- ordinary near-interface As–As bond in Al$_2$O$_3$/In$_{0.5}$Ga$_{0.5}$As(001) (As-terminated substrate), 1.2 Å into the In0.5Ga0.5As from interface 2, the lower As-terminated (001) face of In0.5Ga0.5As against Al2O3, total charge 0, reaction: among the atoms of As-As + HF, a step that breaks As-H, As-As and Al-F and forms As-As, As-H, Al-O, Al-F, O-Al and Al-F: RPBE (remark: one path at one site in one model; a more direct path may be much lower; not checked against measurements) E$_{TS}$ − E(site⁰) − E(HF, gas) 0.83 eV
- α-Ga2O3 (R-3c) with Ti on 3.12% of the Ga sites (1.3×10²¹ cm⁻³), periodic array of neutral dopants, at the undoped r2SCAN lattice, site symmetry 1, no spin-orbit coupling: r2SCAN (remark: not checked against measurements; another form is close in energy, and other methods may prefer it; dopant states pin the Fermi level, so the carrier count is an estimate) mean energy of the second-lowest majority-spin Ti d level in the conduction band above the valence band edge 4.69 eV, lower band edge of the next-to-lowest majority-spin Ti d level inside the conduction band, above E$_V$ 4.57 eV, top of the second-lowest majority-spin Ti d-derived conduction-band level, measured from the valence band maximum 4.77 eV, filling of the second-lowest majority-spin Ti d level in the conduction band 0.0 %, on-site Ti contribution to the second-lowest majority-channel Ti d state in the conduction band 81 %
- tetragonal MoSi$_2$ (#139), solute In atoms, element-rich limits at μ$_i$ = μ$_i$(pure element) or where a vacancy formation energy reaches zero, other compounds neglected: optB86b-vdW on r²SCAN geometries (remark: not checked against measurements; may not be converged with the cell's size; a lower, disordered structure isn't counted; this route is in doubt) Mo-rich equilibrium activation enthalpy of interstitial diffusion, with its most stable site as the zero of energy 7.35 eV, Si-rich equilibrium activation enthalpy of interstitial diffusion, with its most stable site as the zero of energy 6.66 eV
- InGaZnO$_4$ in the amorphous state, reaction In-O + HBr → In-Br + H-O of one molecule with one In-O bond, one reaction site selected for a low transition state, bond length 2.09 Å, 5 O on the attacked In, 1 Zn and 2 In on the leaving O, angles to that bond at O of 93° and 132°: rev-vdW-DF2 on r²SCAN+rVV10 geometries (remark: the same calculation in r2SCAN+rVV10 missed its lab check on reaction energies; a learned potential made the glass; other bonds change too; the search is unsure in glasses with a metal; the molecule falls apart with no barrier; includes a lasting rearrangement of the glass) reaction energy relative to the gas-phase molecule and the pristine glass (negative = exothermic) 0.08 eV
- gas-phase abstraction pathway from Hf(CH$_3$O)$_4$ + OH to Hf(CH$_3$O)$_3$(HCHO) + H$_2$O: ωB97M-V//ωB97X-D3(BJ) (remark: this method missed its lab check on transition metals' reaction enthalpies) H(products) − H(reactants) at 298 K -97.4 kJ/mol, Gibbs free energy of reaction at 100 °C and 1 bar -113.5 kJ/mol, Gibbs free energy of reaction at 200 °C and 1 bar -118.2 kJ/mol, Gibbs free energy of reaction at 300 °C and 1 bar -123.0 kJ/mol, Gibbs free energy of reaction at 400 °C and 1 bar -127.9 kJ/mol
- monoclinic ZrO$_2$ (#14), $\mathrm{Ge_{Zr}}$–$\mathrm{Sr_{Zr}}$ center, charge -1, spin 1/2, about C1 symmetry, nucleus: Zr with 7 O at 2.00 to 2.36 Å, 2.15 Å from the atom with the most spin: PBEsol on HSE06 geometries (remark: this charge is never the stable one) quadrupolar coupling constant of ⁹¹Zr -43.4 MHz, Voronoi spin population of the atom -0.011 electrons
- a-SiO$_2$ functionalized with OH at 4.1 groups/nm², W atom (in a molecule with no bond to the surface; bonded to 6 Cl) of intact adsorbed WCl6, surface concentration Γ = 0.69 nm⁻²: r²SCAN ΔSCF on r²SCAN+rVV10 geometries (remark: not checked against measurements; one small patch, and a learned potential made the glass; the surface is metastable, as it has a lower form; less sure for a transition metal in a compound) W 4f7/2 XPS shift due to initial-state effects, relative to W with 6 bonded Cl neighbors in WCl$_6$ vapor 0.26 eV
- fragmentation of adsorbed SiH$_3$CH$_3$ into adsorbed SiH$_2$CH$_3$ and one hydrogen adatom on the Si-terminated (111) face of C54 TiSi$_2$ precovered with titanium at an areal density of 17.6 atoms/nm², slab area 1.36 × 10⁻¹⁴ cm² per cell: harmonic transition-state theory on optB88-vdW//rev-vdW-DF2 (remark: the same calculation in rev-vdW-DF2 missed its lab check on clean surfaces' barriers; the program warned about an electronic state) log10 of the reaction probability per gas-surface collision at 300 °C 0.0
- C-doped tetragonal (P42/nmc) Hf$_{0.5}$Zr$_{0.5}$O$_2$ with C on 1.56% of anion sites and charge-compensating O vacancies on 1.56% of O sites, zero stress, one Hf$_{16}$Zr$_{16}$CO$_{62}$ special quasirandom structure (SQS): r²SCAN+rVV10 (remark: not checked against measurements; the cell is held, and may deform if free) direction-averaged optical permittivity 5.05
- monoclinic ZrO$_2$, space group P21/c, doped with gadolinium (12.5% of cation sites) and containing 3.12% compensating oxygen vacancies, in-plane cell vectors of the polar phase's (001) plane scaled by +2% biaxial strain, own orientation of lowest energy, one special quasi-random Zr$_{28}$Gd$_4$O$_{62}$ cell: r²SCAN+rVV10 (remark: not checked against measurements) mean static dielectric constant at fixed strain 19.7, strain-clamped static permittivity along the film normal, with both the long axis and the twofold axis in the plane of the film 21.9, direction-averaged optical permittivity 4.73, smallest principal component of the clamped static dielectric tensor 17.1, intermediate principal static dielectric constant (strain-clamped) 20.1, ε$_{max}$^S (static, largest principal value) 21.9
- 8-formula-unit BaZrO$_3$ perovskite supercell with 4 Sn substituted for Zr, one quasirandom cell at its zero-stress lattice parameters, P2/m space group, pseudocubic axes ordered a ≤ b ≤ c: LDA (remark: the same calculation in PBEsol on the r2SCAN+rVV10 structure missed its lab check; its symmetry isn't settled) ε$_∞$,aa 4.71, b-axis optical permittivity 4.72, c-axis electronic dielectric constant 4.73
- gaseous BMe2(SiMe3)⁺, doublet, cation of: dimethyl(trimethylsilyl)borane: ωB97X-D3(BJ) ZPE 5.098 eV
- gaseous Ru(dmae), name: (2-dimethylaminoethoxo)ruthenium: G0W0@ωB97X-D3(BJ)//ωB97X-D3(BJ) (remark: not checked against measurements; a ground state's spin is unsure) negative of the energy of occupied level 1 relative to vacuum, counted from the highest, degenerate levels grouped 5.5 eV, negative of the energy of occupied level 2 relative to vacuum, counted from the highest, degenerate levels grouped 5.9 eV, negative of the energy of occupied level 3 relative to vacuum, counted from the highest, degenerate levels grouped 6.0 eV, negative of the energy of occupied level 4 relative to vacuum, counted from the highest, degenerate levels grouped 6.5 eV, negative of the energy of occupied level 5 relative to vacuum, counted from the highest, degenerate levels grouped 6.6 eV, negative of the energy of occupied level 6 relative to vacuum, counted from the highest, degenerate levels grouped 6.9 eV
- ligand redistribution B(CH$_2$CH$_3$)$_2$(CH$_3$)(g) + Zn(C$_2$H$_5$)$_2$(g) → B(CH$_2$CH$_3$)$_3$(g) + Zn(C$_2$H$_5$)(CH$_3$)(g): PW6B95-D3(BJ)//ωB97X-D3(BJ) (remark: not checked against measurements) H(TS) − ΣH(isolated starting reactants) at 298 K for step 2 of 2 on the singlet path 2.5 kJ/mol
- cubic KTaO$_3$ (#221), brittle cleavage parallel to the (100) crystallographic plane, cubic perovskite, d = 2.00 Å between the separated layers, one face terminated by K and O, the other by Ta and O: r²SCAN+rVV10 on r²SCAN geometries (remark: not checked against measurements; may depend on the slab's thickness) relaxed work of separation W$_{sep}$ in the 1×1 surface cell (both surfaces combined) 2.92 J m-2, rigid decohesion energy (sum over both surfaces, no relaxation) 4.34 J m-2
- triclinic Ge$_4$SeS$_3$ (#2), $\mathrm{Ni_{i}}$ center, atomically ordered alloy: HSE06 (remark: a lower state may be missing; less sure for a partly filled d or f shell; this method missed its lab check) (2+/+) level relative to the valence band maximum 0.38 eV, (2+/+) level's depth below the conduction band minimum 1.25 eV, (+/0) level relative to the valence band maximum 0.92 eV, (+/0) level's depth below the conduction band minimum 0.72 eV